YAl3O6, (100)-cut slab, about 10 Å thick (on the ordered crystal's own axes), with In for the outermost Al by DFT (r2SCAN) (remark: doubtful: the cells may differ in a second way, such as a distortion that only some of them made, so their differences needn't come from the stated change) -> electron affinity 2.94 eV
triclinic Re2SeTe3 (space group P-1), 2D sheet, 2 layers by DFT-LDA -> electron affinity 4.17 eV
monoclinic bismuth oxyselenide (space group C2/c), (001) slab, 11.5 Å film by vdW-DF3-opt1 -> electron affinity 4.37 eV
trigonal Ti3Pt2NiGe3 (space group P3m1), (11-20) slab, 8.2 Å film by hybrid DFT (HSE06) -> electron affinity 4.01 eV
In2Sb4Te9 (space group Cm), sheet, 1 layer by vdW-DF (remark: doubtful) -> electron affinity 4.50 eV
monoclinic SrCa4S5 (space group C2/m), (100) slab, 5.8 Å film by PBEsol+D3(BJ) -> electron affinity 3.25 eV
tetragonal SiSn (space group P4322), (001) slab, 5.9 Å film, hydrogen-capped by LAK -> electron affinity 3.09 eV
AcAt3, (0001)-cut slab, about 12 Å thick by DFT (r2SCAN) -> electron affinity 2.96 eV
orthorhombic lead(II) oxide (space group P212121), (001) slab, 13.0 Å film by r²SCAN+rVV10 -> electron affinity 2.80 eV
orthorhombic MgZnSe2 (space group Pmc21), (010) slab, 14.2 Å film by MS0 -> electron affinity 3.42 eV
monoclinic SrLaCuTe3 (space group P21/m), (010) slab, 6.6 Å film by DFT (r2SCAN) -> electron affinity 3.31 eV
tetragonal SrGaAlSe4 (space group P4/nbm), (100) slab, 7.7 Å film by DFT-LDA -> electron affinity 3.97 eV
Rb2PdH2 (space group I4/mmm), (001) surface, 19.0 Å film by DFT-LDA -> electron affinity 1.23 eV
KNaLaNbO5 (space group P4/nmm), (100) surface, 11.5 Å film by HSE12s -> electron affinity 1.00 eV
monoclinic thallium metaphosphate (space group P21/c), (001) slab, 12.1 Å film by N12 -> electron affinity 2.23 eV
monoclinic Cd3O2S (space group Cc), (010) slab, 5.7 Å film by DFT (r2SCAN) -> electron affinity 4.48 eV
tetragonal BaZnTiSe4 (space group P4/nbm), (100) slab, 16.3 Å film by r²SCAN+D3(BJ) -> electron affinity 4.13 eV
rhombohedral InAlAsSb (space group R3m), (11-20) slab, 6.5 Å film by DFT (PBEsol) -> electron affinity 4.77 eV
YHBrI, neutral missing Br atom in a sheet, 36-atom cell by DFT (r2SCAN) (remark: doubtful) -> electron affinity 3.22 eV
SrAs2O6 (space group P63/mcm), (10-11) surface, 3.9 Å film by r²SCAN+D3(BJ) -> electron affinity 3.92 eV
orthorhombic Pb2SnS3 (space group Imm2), (100) slab, 8.3 Å film by DFT-LDA -> electron affinity 3.67 eV
orthorhombic BaLaNO (space group Pca21), (100) slab, 11.1 Å film by DFT (PBEsol) -> electron affinity 1.27 eV
monoclinic Rb2Cd2OSe2 (space group C2/m), (010) slab, 4.3 Å film by hybrid DFT (HSE06) -> electron affinity 1.25 eV
tetragonal CsRb4Br5 (space group I4/mmm), (110) slab, 10.4 Å film by DFT (PBEsol) -> electron affinity 1.54 eV
trigonal calcium nitride (space group P-3m1), (10-11) slab, 8.9 Å film by r²SCAN+D3(BJ) -> electron affinity 1.40 eV
monoclinic SrCuMnTe3 (space group P21/m), (010) slab, 4.1 Å film by DFT (r2SCAN) -> electron affinity 4.94 eV
palladium selenite, 2D sheet by DFT (r2SCAN) -> electron affinity 4.35 eV
GaAl3P2Sb2 (space group Cm), (010) surface, 6.2 Å film by r²SCAN+D3(BJ) -> electron affinity 4.93 eV
trigonal CsVMo2O8 (space group P-3m1), (10-10) slab, 9.8 Å film by DFT (PBEsol) -> electron affinity 4.09 eV
HBiSe2O6, sheet by DFT (r2SCAN) (remark: doubtful) -> electron affinity 1.97 eV
rhombohedral CsRbAuCl (space group R3m), (11-20) slab, 9.6 Å film by r²SCAN+D3(BJ) -> electron affinity 1.45 eV
Cu2CdGeSe4 (space group Pmn21), (110) surface, 10.4 Å film by DFT (r2SCAN) -> electron affinity 3.97 eV